Calculated properties

1. amorphous Si3N4 with surface densities of 4.3 NH2 and 4.3 NH per nm², reaction [CH2O3S]H* + RuO4 → [CH2O3S]ORuO2(OH)* at a full inhibitor layer of methanesulfonic acid (bound by MeSO3H + NH2* → CH3SO3* + NH3; 3.4 per nm²), less one molecule per cell,, 1.16 nm² periodic slab, gas held at 10 Pa: transition-state theory on rev-vdW-DF2//r²SCAN+rVV10 (remark: not checked against measurements; an unconfirmed saddle; its edge-sharing tetrahedra may be unusually reactive; one patch of a glass that a learned potential made; the slab has a lower form; with estimated vibrations) log10 of the net rate per site in s⁻¹ at 150 °C, ignoring competing reactions -8.5, log10 of the net rate per site in s⁻¹ at 250 °C, ignoring competing reactions -7.0, log10 of the net rate per site in s⁻¹ at 350 °C, ignoring competing reactions -7.4
2. methylated amorphous SiO2 (a model of SiOCH), with 2.8 Si-CH3 and 1.4 OH per nm², reaction C-H* + RuO4 → C-(RuO4·H)* at a full inhibitor layer of butanoic acid (bound by nPrCOOH + OH* → C4H7O2* + H2O; 0.7 per nm²), 1.45 nm² cell, gas at 10 Pa: transition-state theory on rev-vdW-DF2//r²SCAN+rVV10 (remark: not checked against measurements; one patch of a glass that a learned potential made; the slab may have a lower form; with estimated vibrations) log10 of the net rate per site in s⁻¹ at 150 °C, ignoring competing reactions -10.1, log10 of the net rate per site in s⁻¹ at 250 °C, ignoring competing reactions -8.4, log10 of the net rate per site in s⁻¹ at 350 °C, ignoring competing reactions -8.9
3. bare Ru(0001), reaction Ru(tmm)(CO)3 → Ru(tmm)(CO)2* + CO* (Ru(tmm)(CO)3 = tricarbonyl(trimethylenemethane)ruthenium) at a full inhibitor layer of ethanethiol (bound by EtSH → C2H5S* + ½ H2; 6.3 per nm²), 1.57 nm² cell, gas at 10 Pa: transition-state theory on optB88-vdW//r²SCAN+rVV10 (remark: not checked against measurements; a higher saddle may lie on the way; a spectator ligand has slipped on or left its metal; an unconfirmed saddle; the inhibitors move aside, over an unknown barrier; the product can fall back, so it assumes a further step that takes 1 s; with estimated vibrations) log10 of the net rate per site in s⁻¹ at 150 °C, ignoring competing reactions -41.8, log10 of the net rate per site in s⁻¹ at 250 °C, ignoring competing reactions -36.6, log10 of the net rate per site in s⁻¹ at 350 °C, ignoring competing reactions -33.0
4. bare W(110) surface, reaction Hf(OtBu)4 → Hf(OtBu)3* + OtBu* (Hf(OtBu)4 = tetrakis(tert-butoxo)hafnium), 1.48 nm² periodic slab, gas held at 10 Pa: transition-state theory on rev-vdW-DF2//r²SCAN+rVV10 (remark: this method missed its lab check on sticking probabilities; crowded by its periodic images; the product can fall back, so it assumes a further step that takes 1 s; with estimated vibrations) log10 of the net rate per site in s⁻¹ at 150 °C, ignoring competing reactions 3.5, log10 of the net rate per site in s⁻¹ at 250 °C, ignoring competing reactions 2.7, log10 of the net rate per site in s⁻¹ at 350 °C, ignoring competing reactions 2.1, log10 of the net rate per site in s⁻¹ at 450 °C, ignoring competing reactions 0.5
5. amorphous Al2O3 with 7.2 OH per nm², reaction C4H11O3Si* + H* → Si(nBu)(OH)3 at a full inhibitor layer of butyltrihydroxysilane (bound by Si(nBu)(OH)3 + OH* → SiC4H11O3* + H2O; 3.6 per nm²), 1.11 nm² cell: transition-state theory on ωB97M-V//r²SCAN+rVV10 (remark: r2SCAN+rVV10 missed its lab check on layers' densities and losses; one patch of a glass that a learned potential made; the slab has a lower form; with estimated vibrations) log10 of the net rate per site in s⁻¹ at 150 °C, ignoring competing reactions -11.7, log10 of the net rate per site in s⁻¹ at 250 °C, ignoring competing reactions -5.8, log10 of the net rate per site in s⁻¹ at 350 °C, ignoring competing reactions -1.8, log10 of the net rate per site in s⁻¹ at 450 °C, ignoring competing reactions 1.0